* orthorhombic Na₃Cu₃SeS₂ [No. 63]: r²SCAN+rVV10 formation enthalpy -0.76 eV/atom
* delafossite AgScO2 [R-3m], gap: G0W0, wavelength: 193, thickness: 500: r²SCAN computed Kane energy at the minimum direct band gap 3.60 eV
* cubic Zn₂SeO₄ [No. 198], temperature: 300: Boltzmann equation in PET-OMat, on a structure that the potential relaxed and DFT didn't average phonon thermal conductivity at 300 K from Boltzmann transport with an ML potential 1.59 W/(m K), largest principal value of the lattice thermal conductivity tensor at 300 K (machine learning interatomic potential, phonon BTE) 1.59 W/(m K), min. principal κL (300 K, BTE, MLIP) 1.59 W/(m K), κL anisotropy (max/min) at 300 K from the phonon BTE with an ML potential 1.00, isotopically pure mean κL at 300 K (MLIP, BTE) 1.60 W/(m K), mean ratio of phonon linewidth to phonon frequency at 300 K from the Boltzmann equation with MLIP force constants 5.43 %
* orthorhombic Rb₂AgAlSb₂ (rubidium silver aluminum antimonide) [No. 72]: r²SCAN+rVV10 total magnetic moment per atom 0.00 μB per atom
* TiV2O6 [P21]: r²SCAN+U lowest optical phonon frequency at Γ 95 cm⁻¹
* tetragonal ZrNbN (zirconium niobium nitride) [No. 129]: PBEsol with the coupling to phonons electronic specific heat coefficient γ 7.40 mJ/(mol K²)
* trigonal Hg₉Al₂Ge₄F₂₄ [No. 147]: r²SCAN+rVV10 formation enthalpy -2.28 eV/atom
* cubic intermetallic ScZrFe₄ [No. 216]: r²SCAN formation enthalpy -0.21 eV/atom
* trigonal NiPtS₂Br₂ [No. 164], (011̄4) surface plane: r²SCAN+rVV10 surface energy γ 0.60 J m⁻²
* monoclinic Hg₂CdS₃ (mercury cadmium sulfide) [No. 5]: r²SCAN computed bandgap energy 1.73 eV
* monoclinic Ga₄SnO₈ (gallium tin oxide) [No. 12], temperature: 300: HSE06 lattice part of the thermal conductivity parallel to c at 300 K (Boltzmann transport theory, HSE06 hybrid DFT) 11.34 W/(m K)
* tetragonal La₂O₂Te (lanthanum oxytelluride) [No. 139]: r²SCAN+rVV10 bulk modulus B0 75 GPa
* trigonal KPrCdZnS₄ [No. 156], carriers: electrons: PBEsol, with the gap widened to HSE06's (remark: 4f levels left out) ε∞ (scissor-corrected to the HSE06 gap) 4.9, static dielectric constant with the band gap corrected to the HSE06 value 12.6
* rock-salt cadmium(II) sulfide [No. 225]: HSE06 static dielectric constant 33.4; vs experimental value: CdS (P63mc): static permittivity = 9.53 (compressional-mode transducer orientation)
* cubic ordered Ta₀.₇₅Nb₀.₂₅ [No. 223], (221) surface plane: r²SCAN surface energy γ 2.59 J m⁻²
* orthorhombic InGa₂P₃ (indium gallium phosphide) [No. 44], temperature: 300: r²SCAN+rVV10 largest eigenvalue of κ_lat (r2SCAN, phonon BTE, T = 300 K) 55.81 W/(m K), isotope-pure κph at T = 300 K, averaged over directions (BTE, r2SCAN) 51.76 W/(m K), four-phonon scattering fraction for heat-carrying modes at 300 K from the Boltzmann transport equation with r2SCAN 18.3 %, Λ at κ_cum/κL = 0.5 (r2SCAN phonon BTE, 300 K) 492.5 nm, r2SCAN-BTE κl ∥ a at 300 K 55.81 W/(m K), BTE-calculated b-direction phonon thermal conductivity κph at 300 K in r2SCAN 45.58 W/(m K)
* tetragonal ordered GaSb₀.₅P₀.₅ [No. 122]: HSE06 computed minimum direct band gap 1.71 eV
* monoclinic Hf₃Zr₂C₂ (hafnium zirconium carbide) [No. 11]: r²SCAN cell volume per atom 17.4 Å³ per atom
* K2Te3 [Pnma]: r²SCAN+rVV10 bulk modulus B0 18 GPa
* HfZrAl6 [I4/mmm], spin-orbit: if heavy: Ziman's formula (on r²SCAN's electron-phonon coupling, with PBEsol's spin-orbit correction) relative increase in electron-phonon resistivity with temperature at 300 K in r²SCAN (spin-orbit correction included, if any) 0.396 % per K
* monoclinic Mg₃Sb₂Se₆ [No. 12]: MPB, on r²SCAN with the gap of HSE06 minimum pitch between two waveguides at 1310 nm 802 nm
* orthorhombic Ta₃Nb₃V₂Ir₈Ge₈ [No. 25]: r²SCAN cell volume per atom 17.5 Å³ per atom
* tetragonal LuAsO₄ (lutetium orthoarsenate) [No. 141], temperature: 300: Boltzmann equation in PET-MAD, on a structure that the potential relaxed and DFT didn't average phonon thermal conductivity at 300 K from Boltzmann transport with an ML potential 9.57 W/(m K), largest principal value of the lattice thermal conductivity tensor at 300 K (machine learning interatomic potential, phonon BTE) 12.28 W/(m K), min. principal κL (300 K, BTE, MLIP) 8.21 W/(m K), κL anisotropy (max/min) at 300 K from the phonon BTE with an ML potential 1.50, isotopically pure mean κL at 300 K (MLIP, BTE) 9.58 W/(m K), mean ratio of phonon linewidth to phonon frequency at 300 K from the Boltzmann equation with MLIP force constants 1.42 %
* rhombohedral Si₂Te₃ (disilicon tritelluride) [No. 146]: HSE06 cell volume per atom 47.1 Å³ per atom
* Zn5Ga6O14 [P-1]: r²SCAN bulk modulus B0 185 GPa
* rhombohedral MgGa₂Se₂S₂ [No. 166]: ensemble Monte Carlo (on r²SCAN's valleys corrected by HSE06) drop in electron drift velocity from its peak to its value at twice the peak field at 600 K 20 %, maximum electron drift velocity (T = 600 K) 1.11 10⁷ cm/s, field strength at which the electron drift velocity rises to 90% of its maximum (T = 600 K) 46 kV/cm, Monte Carlo electron mobility along the field at 600 K 250 cm²/(V s), average electron energy at 100 kV/cm and 600 K 0.443 eV, average electron velocity over the first 50 nm at 100 kV/cm and 600 K 1.69 10⁷ cm/s
* trigonal Zr₃TiTa₁₆N₂₄ (zirconium titanium tantalum nitride) [No. 149], (112̄0) surface plane: r²SCAN WF 3.74 eV
* monoclinic Na₄CdP₂ (sodium cadmium phosphide) [No. 9], bands: hse06, direction: fastest, kelvin: 300, field: 100, length: 50: ensemble Monte Carlo (on r²SCAN's valleys corrected by HSE06) peak electron drift velocity 1.95 10⁷ cm/s, E-field to attain 90% of max. electron velocity 28 kV/cm, threshold field Eth for peak electron velocity 38 kV/cm, relative decrease in electron velocity between the peak-velocity field and twice that field 33 %, v_drift (electrons, F = 100 kV/cm) 1.06 10⁷ cm/s, average electron energy at 100 kV/cm 0.789 eV
* Zr3Ag [Pm-3m]: r²SCAN+rVV10 theoretical density 7.54 g/cm^3, cohesive energy 5.21 eV/atom, electronic density of states at the Fermi level N(EF) 1.534 per eV per atom
* BaPd3Sb4 [Cmcm], (023) surface: r²SCAN WF 3.99 eV
* rhombohedral Zr₆TiN₆H₂ [No. 166]: r²SCAN with the coupling to phonons γ (r2SCAN) 19.08 mJ/(mol K²)
* trigonal SrCaScN₂ (strontium calcium scandium nitride) [No. 156]: r²SCAN total magnetic moment per atom 0.00 μB per atom